r²SCAN gives the Cd₂₄Mg₇Te₃₂Zn (100) surface (Fmm2, orthorhombic) a specific surface energy of 0.29 J/m².